DFT results

crystal & system & method & remark & C_Q(¹¹⁵In) [MHz] & quadrupolar asymmetry \\
\hline
amorphous InGaZnO4 of low density (4.75 g/cm³) & In atom (with a share of the trapped electrons; neighbours O at 2.10, 2.14, 2.33 and 2.48 Å; nearest metal Zn at 2.66 Å; 2.98 Å from the defect) at interstitial H (charge -1; as a hydroxyl; nearest metals Zn at 2.5 Å, In at 2.6 Å, Zn at 2.6 Å, In at 3.0 Å and Zn at 3.0 Å) & LAK on r2SCAN geometries & such values missed their lab check, which had only other elements; a learned potential made the glass; it may ionize in a larger cell; metals trap two of the electrons, and in HSE06 such forms are almost never as stable as charge +1 & -335 & 0.59 \\